Simulation summary

CHCC adsorbed on Si-terminated IrSi(011) (axes b < a < c) | optB88-vdW//rev-vdW-DF2 (remark: the same calculation in rev-vdW-DF2 missed its lab check) | formation energy (against CH4(g) and H2(g)) 5.37 eV
Ta (Im-3m), in tension along [110], other stresses relaxed | r²SCAN (remark: past the first instability in r2SCAN) | transverse strain (along [001], at 40% tensile strain) -8.4 %
Mg-Ti co-doped wurtzite GaN with 16.7% Mg and 16.7% Ti on the cation sites, stress-free, one quasi-random Ga32Mg8Ti8N48 cell, uniform polarization reversal through the layered hexagonal structure | GGA-PBEsol (remark: not checked against measurements) | switching barrier 231.7 meV per formula unit | energy of the reversed state relative to the start, with the dopants left in place 0.8 meV per formula unit | spontaneous polarization (half the charge switched along c) 127.0 μC/cm²
InGaZnO₄ in a low-density amorphous state at 5.53 g/cm³, Ga atom (bonded to 4 O; 3.40 Å from the defect) at an O vacancy holding one H (charge -1; as H on metal; the missing O was bonded to 1 In, 1 Ga and 2 Zn; nearest metals Ga at 1.9 Å, Zn at 2.0 Å, In at 2.2 Å, Zn at 2.7 Å and Ga at 3.5 Å) | r²SCAN (remark: not checked against measurements; a learned potential made the glass; it may ionize in a larger cell; metals trap two of the electrons, and in HSE06 such forms are almost never as stable as charge +1; without the cell's charged background, about 0.2 eV higher per unit of positive charge; with the core hole its sign may differ) | initial-state Ga 1s binding-energy shift (relative to its element's mean in the defect-free film) 0.40 eV | initial-state Ga 1s binding-energy shift (relative to the same atom without the defect) 0.20 eV
diamond cubic Si (Fd-3m), interstitial C, charge -1, spin 1/2, about Cs symmetry, nucleus: C with 3 Si at 1.76 to 1.81 Å, part of the defect, 1.76 Å from the atom with the most spin | r2SCAN on HSE06 geometries (remark: rough, as it's sensitive to the k-mesh; in a test radical the isotropic part was over 25% off the all-electron value) | isotropic ¹³C hyperfine coupling a 10.8 MHz | axial ¹³C hyperfine coupling b (A∥ = a + 2b) 1.78 MHz
a-Al₂O₃ slab with 7.2 surface OH per nm², tetrakis(dimethylamido)hafnium adsorbed on a full inhibitor layer of ethanol (bound by EtOH + OH* → C2H5O* + H2O; 5.4 per nm²), 1.11 nm² cell | transition-state theory on rev-vdW-DF2//r2SCAN+rVV10 (remark: not checked against measurements; one patch of a glass that a learned potential made; the slab has a lower form; with estimated vibrations) | log10 of the rate constant of molecular desorption in s⁻¹ (150 °C) 12.3
AlN (P63mc), ordered alloy with B on 1 of 4 Al sites, wurtzite structure, neutral Al3BN4 cell of symmetry P3m1, B fills whole (0001) planes | GGA-PBEsol | mean lattice constant a (of the host's cell) 2.994 Å | mean lattice constant c (of the host's cell) 4.835 Å
Al(111) (clean surface), Cl atom (bonded to Hf; one of 2 alike) of intact adsorbed HfCl4, coverage 0.91 per nm² | RPBE ΔSCF on r2SCAN+rVV10 geometries (remark: not checked against measurements) | core-level Cl 2p3/2 binding-energy shift (relative to Cl bonded to Hf in gaseous HfCl4, after adding the adsorbate-free surface's work function) -3.45 eV